Simulation summary

Calculations on a vanadium interstitial defect in germanium (at the measured lattice, charge +1, spin 2, about Td symmetry, nucleus: Ge with 4 Ge at 2.45 Å, 6.33 Å from the atom with the most spin, mean of 24 alike) with DD-PBE0 on HSE06 geometries (remark: a mean over unlike nuclei or directions; the isotropic part lacks core polarization) yield a ⁷³Ge isotropic HF parameter a of -0.63 MHz and a ⁷³Ge dipolar hyperfine constant T (A∥ = a_iso + 2T) of -0.04 MHz.